| Crystal | Symmetry | System | Functional | Remark | Result |
|---|---|---|---|---|---|
| TiN | Fm-3m | Sb migration by the vacancy mechanism, on Ti's site, paired with a vacancy of Ti, rich limits set by the pure elements or spontaneous vacancies, ignoring other compounds | PBEsol on r²SCAN geometries | the same calculation in r2SCAN missed its lab check; diffusion in real samples may be far faster | Ea for diffusion, equilibrium cv, Ti-rich 6.01 eV; Ea for diffusion, equilibrium cv, N-rich 3.47 eV |
| MoSi2 | I4/mmm, #139 | Ir diffusion by exchange with a vacancy, Mo-site species + V_Mo pair, chemical-potential range cut off by elemental precipitation or spontaneous vacancies, stability against other compounds not imposed | PBEsol on r²SCAN geometries | the same calculation in r2SCAN missed its lab check; may not be converged with the cell's size; an upper bound; diffusion in real samples may be far faster | Ea for diffusion, equilibrium cv, Mo-rich 9.68 eV; Ea for diffusion, equilibrium cv, Si-rich 7.87 eV |
| ZrC | Fm-3m | Os migration by the vacancy mechanism, on Zr's site, paired with a vacancy of Zr, rich limits set by the pure elements or spontaneous vacancies, ignoring other compounds | PBEsol on r²SCAN geometries | the same calculation in r2SCAN missed its lab check; a lower path may be missing; diffusion in real samples may be far faster | Ea for diffusion, equilibrium cv, Zr-rich 10.63 eV; Ea for diffusion, equilibrium cv, C-rich 9.67 eV |
| Mo2C | Pbcn, #60 | K diffusion by exchange with a vacancy, replacing molybdenum, paired with a molybdenum vacancy, axes a < c < b, rich limits from the pure elements or spontaneous vacancy formation, competing compounds not considered | optB86b-vdW on r²SCAN geometries | the same calculation in r2SCAN missed its lab check; diffusion in real samples may be far faster | Ea for diffusion, equilibrium cv, Mo-rich 4.92 eV; Ea for diffusion, equilibrium cv, C-rich 4.64 eV |
| Os | P63/mmc, #194 | Cd diffusion by exchange with a vacancy, on the Os sublattice, in a pair with one Os vacancy | RPBE on r²SCAN geometries | the same calculation in r2SCAN missed its lab check on differences between solutes | activation energy for diffusion including vacancy formation, thermal equilibrium vacancies 5.43 eV; diffusion activation energy at constant vacancy concentration 2.35 eV |
| Ta2AlC | P63/mmc, #194 | Zr diffusion by exchange with a vacancy, initial configuration Zr on Al site plus V(Al), ground-state pair has Zr shifted to the Ta site | RPBE on r²SCAN geometries | the same calculation in r2SCAN missed its lab check; diffusion in real samples may be far faster | diffusion activation energy at the equilibrium vacancy concentration, bulk Al reference 3.77 eV |
| HfC | Fm-3m, #225 | Li diffusion by exchange with a vacancy, Hf-site species + V_Hf pair, chemical-potential range cut off by elemental precipitation or spontaneous vacancies, stability against other compounds not imposed | RPBE on r²SCAN geometries | the same calculation in r2SCAN missed its lab check; diffusion in real samples may be far faster | Ea for diffusion, equilibrium cv, Hf-rich 9.63 eV; Ea for diffusion, equilibrium cv, C-rich 8.51 eV |
| V2AlC | P63/mmc, #194 | Ti diffusion by exchange with a vacancy, on the Al sublattice, in a pair with one Al vacancy | optB86b-vdW on r²SCAN geometries | the same calculation in r2SCAN missed its lab check; diffusion in real samples may be far faster | diffusion activation energy at the equilibrium vacancy concentration, bulk Al reference 3.89 eV |
| Ni2Al3 | P-3m1 | Ir migration by the vacancy mechanism, on Ni's site, paired with a vacancy of Ni, rich limits set by the pure elements or spontaneous vacancies, ignoring other compounds | RPBE on r²SCAN geometries | the same calculation in r2SCAN missed its lab check; diffusion in real samples may be far faster | Ea for diffusion, equilibrium cv, Ni-rich 4.77 eV; Ea for diffusion, equilibrium cv, Al-rich 3.29 eV |
| MoP | P-6m2, #187 | Ge diffusion by exchange with a vacancy, Mo-site species + V_Mo pair, chemical-potential range cut off by elemental precipitation or spontaneous vacancies, stability against other compounds not imposed | optB86b-vdW on r²SCAN geometries | the same calculation in r2SCAN missed its lab check; a structure wasn't relaxed in its final electronic state; an upper bound; diffusion in real samples may be far faster | Ea for diffusion, equilibrium cv, Mo-rich 5.75 eV; Ea for diffusion, equilibrium cv, P-rich 4.37 eV |
| Ta2N | P-31m, #162 | Ca diffusion by exchange with a vacancy, Ta-site species + V_Ta pair, chemical-potential range cut off by elemental precipitation or spontaneous vacancies, stability against other compounds not imposed | optB86b-vdW on r²SCAN geometries | the same calculation in r2SCAN missed its lab check; diffusion in real samples may be far faster | Ea for diffusion, equilibrium cv, Ta-rich 6.22 eV; Ea for diffusion, equilibrium cv, N-rich 4.68 eV |
| W2C | P-31m | Nb migration by the vacancy mechanism, on W's site, paired with a vacancy of W, rich limits set by the pure elements or spontaneous vacancies, ignoring other compounds | r2SCAN | this method missed its lab check; diffusion in real samples may be far faster | Ea for diffusion, equilibrium cv, W-rich 4.44 eV; Ea for diffusion, equilibrium cv, C-rich 4.40 eV |
| MoN | Pnma, #62 | Re diffusion by exchange with a vacancy, on the Mo site, paired with a V_Mo, axes b < c < a, rich limits from the pure elements or spontaneous vacancy formation, competing phases ignored | optB86b-vdW on r²SCAN geometries | the same calculation in r2SCAN missed its lab check; the perfect host can distort, which makes this less sure; diffusion in real samples may be far faster | Ea for diffusion, equilibrium cv, Mo-rich 3.82 eV; Ea for diffusion, equilibrium cv, N-rich 2.75 eV |
| TiAl3 | I4/mmm, #139 | Mo diffusion by exchange with a vacancy, from Mo_Al plus V_Al, ground-state pair has Mo moved to the Ti sublattice, rich-limit chemical potentials from the elements or vanishing vacancy formation energy, competing compounds neglected | PBEsol on r²SCAN geometries | the same calculation in r2SCAN missed its lab check; a lower, disordered structure isn't counted; an upper bound; diffusion in real samples may be far faster | Ea for diffusion, equilibrium cv, Ti-rich 2.86 eV; Ea for diffusion, equilibrium cv, Al-rich 3.40 eV |
| ZrB2 | P6/mmm, #191 | Pd diffusion by exchange with a vacancy, Zr-site species + V_Zr pair, chemical-potential range cut off by elemental precipitation or spontaneous vacancies, stability against other compounds not imposed | r2SCAN | this method missed its lab check; may not be converged with the cell's size; diffusion in real samples may be far faster | Ea for diffusion, equilibrium cv, Zr-rich 9.41 eV; Ea for diffusion, equilibrium cv, B-rich 6.21 eV |
| ZrSi2 | Cmcm | La migration by the vacancy mechanism, on Si's site, paired with a vacancy of Si, axes c < a < b, rich limits set by the pure elements or spontaneous vacancies, ignoring other compounds | r2SCAN | this method missed its lab check; diffusion in real samples may be far faster | Ea for diffusion, equilibrium cv, Zr-rich -0.42 eV; Ea for diffusion, equilibrium cv, Si-rich 0.37 eV |
| W | Pm-3n, #223 | Mo diffusion by exchange with a vacancy, on the W sublattice, in a pair with one W vacancy | optB86b-vdW on r²SCAN geometries | the same calculation in r2SCAN missed its lab check on differences between solutes | activation energy for diffusion including vacancy formation, thermal equilibrium vacancies 6.30 eV; diffusion activation energy at constant vacancy concentration 2.69 eV |
| RuSi | Pm-3m, #221 | Au diffusion by exchange with a vacancy, Si-site species + V_Si pair, chemical-potential range cut off by elemental precipitation or spontaneous vacancies, stability against other compounds not imposed | optB86b-vdW on r²SCAN geometries | the same calculation in r2SCAN missed its lab check; may not be converged with the cell's size; diffusion in real samples may be far faster | Ea for diffusion, equilibrium cv, Ru-rich 2.07 eV; Ea for diffusion, equilibrium cv, Si-rich 2.68 eV |
| WSi2 | I4/mmm | Re migration by the vacancy mechanism, on W's site, paired with a vacancy of W, rich limits set by the pure elements or spontaneous vacancies, ignoring other compounds | optB86b-vdW on r²SCAN geometries | the same calculation in r2SCAN missed its lab check; may not be converged with the cell's size; a structure wasn't relaxed in its final electronic state; an upper bound; diffusion in real samples may be far faster | Ea for diffusion, equilibrium cv, W-rich 9.40 eV; Ea for diffusion, equilibrium cv, Si-rich 8.48 eV |
| Ag | Fm-3m, #225 | Ca diffusion by exchange with a vacancy, on the Ag sublattice, in a pair with one Ag vacancy | optB86b-vdW on r²SCAN geometries | the same calculation in r2SCAN missed its lab check on differences between solutes | activation energy for diffusion including vacancy formation, thermal equilibrium vacancies 1.39 eV; diffusion activation energy at constant vacancy concentration 0.44 eV |
| RuTi | Pm-3m, #221 | Rh diffusion by exchange with a vacancy, from Rh_Ti plus V_Ti, ground-state pair has Rh moved to the Ru sublattice, rich-limit chemical potentials from the elements or vanishing vacancy formation energy, competing compounds neglected | PBEsol on r²SCAN geometries | the same calculation in r2SCAN missed its lab check; an upper bound; diffusion in real samples may be far faster | Ea for diffusion, equilibrium cv, Ru-rich 4.77 eV; Ea for diffusion, equilibrium cv, Ti-rich 6.28 eV |
| Ru2Al3 | I4/mmm, #139 | Cu diffusion by exchange with a vacancy, Ru-site species + V_Ru pair, chemical-potential range cut off by elemental precipitation or spontaneous vacancies, stability against other compounds not imposed | optB86b-vdW on r²SCAN geometries | the same calculation in r2SCAN missed its lab check; an upper bound; diffusion in real samples may be far faster | Ea for diffusion, equilibrium cv, Ru-rich 5.22 eV; Ea for diffusion, equilibrium cv, Al-rich 3.55 eV |
| Ti | P63/mmc | Ru migration by the vacancy mechanism, on Ti's site, paired with a vacancy of Ti | RPBE on r²SCAN geometries | the same calculation in r2SCAN missed its lab check on differences between solutes; a lower path may be missing | activation energy for diffusion including vacancy formation, thermal equilibrium vacancies 2.53 eV; diffusion activation energy at constant vacancy concentration 0.44 eV |
| Mo3Al | Pm-3n, #223 | Ti diffusion by exchange with a vacancy, Mo-site species + V_Mo pair, chemical-potential range cut off by elemental precipitation or spontaneous vacancies, stability against other compounds not imposed | optB86b-vdW on r²SCAN geometries | the same calculation in r2SCAN missed its lab check; an upper bound; diffusion in real samples may be far faster | Ea for diffusion, equilibrium cv, Mo-rich 6.48 eV; Ea for diffusion, equilibrium cv, Al-rich 6.18 eV |
| IrSi | Pnma, #62 | K diffusion by exchange with a vacancy, Si sublattice, paired with V_Si, lattice parameters b < a < c, rich limits at the elemental references or the onset of spontaneous vacancy formation, other compounds not considered | PBEsol on r²SCAN geometries | the same calculation in r2SCAN missed its lab check; the whole cell distorts, so it may depend on the cell's size; may not be converged with the cell's size; an upper bound; diffusion in real samples may be far faster | Ea for diffusion, equilibrium cv, Ir-rich 2.56 eV; Ea for diffusion, equilibrium cv, Si-rich 4.01 eV |
| TaN | P-6m2, #187 | Be diffusion by exchange with a vacancy, Ta-site species + V_Ta pair, chemical-potential range cut off by elemental precipitation or spontaneous vacancies, stability against other compounds not imposed | RPBE on r²SCAN geometries | the same calculation in r2SCAN missed its lab check; a structure wasn't relaxed in its final electronic state; diffusion in real samples may be far faster | Ea for diffusion, equilibrium cv, Ta-rich 4.42 eV; Ea for diffusion, equilibrium cv, N-rich 2.53 eV |
| Hf | P63/mmc, #194 | Ta diffusion by exchange with a vacancy, on the Hf sublattice, in a pair with one Hf vacancy | r2SCAN | this method missed its lab check on differences between solutes | activation energy for diffusion including vacancy formation, thermal equilibrium vacancies 3.53 eV; diffusion activation energy at constant vacancy concentration 1.01 eV |
| Nb2N | P-31m, #162 | Ta diffusion by exchange with a vacancy, Nb-site species + V_Nb pair, chemical-potential range cut off by elemental precipitation or spontaneous vacancies, stability against other compounds not imposed | r2SCAN | this method missed its lab check; diffusion in real samples may be far faster | Ea for diffusion, equilibrium cv, Nb-rich 6.37 eV; Ea for diffusion, equilibrium cv, N-rich 4.79 eV |
| Nb | Im-3m, #229 | Ag diffusion by exchange with a vacancy, on the Nb sublattice, in a pair with one Nb vacancy | PBEsol on r²SCAN geometries | the same calculation in r2SCAN missed its lab check on differences between solutes | activation energy for diffusion including vacancy formation, thermal equilibrium vacancies 3.56 eV; diffusion activation energy at constant vacancy concentration 0.71 eV |
| Zr | P63/mmc, #194 | La diffusion by exchange with a vacancy, on the Zr sublattice, in a pair with one Zr vacancy | optB86b-vdW on r²SCAN geometries | the same calculation in r2SCAN missed its lab check on differences between solutes | activation energy for diffusion including vacancy formation, thermal equilibrium vacancies 2.51 eV; diffusion activation energy at constant vacancy concentration 0.34 eV |
| Nb4N3 | I4/mmm, #139 | Hf diffusion by exchange with a vacancy, Nb-site species + V_Nb pair, chemical-potential range cut off by elemental precipitation or spontaneous vacancies, stability against other compounds not imposed | r2SCAN | this method missed its lab check; diffusion in real samples may be far faster | Ea for diffusion, equilibrium cv, Nb-rich 5.59 eV; Ea for diffusion, equilibrium cv, N-rich 3.96 eV |
| V2N | P-31m | Fe migration by the vacancy mechanism, on V's site, paired with a vacancy of V, rich limits set by the pure elements or spontaneous vacancies, ignoring other compounds | r2SCAN | this method missed its lab check; diffusion in real samples may be far faster | Ea for diffusion, equilibrium cv, V-rich 5.05 eV; Ea for diffusion, equilibrium cv, N-rich 3.41 eV |